{"compound": "Li2MgCl4", "space_group": "Cmmm", "method": "LAK", "theoretical band gap [eV]": 6.9}
{"compound": "C2H6Zn", "space_group": "P2_1/c", "method": "rVV10", "formation energy [eV/atom]": -0.1}
{"compound": "Ga6TeSe2S3", "space_group": "P3m1", "system": "under uniaxial strain of +1.5% in the [1-100] direction", "method": "rev-vdW-DF2", "energy relative to the unstrained cell [meV/atom]": 1.303, "uniaxial stress, positive in tension [GPa]": 1.228}
{"compound": "K2NaZnF6", "space_group": "I4/m", "method": "r2SCAN meta-GGA", "remark": "doubtful; without LO-TO splitting", "highest zone-center phonon [cm-1]": 487}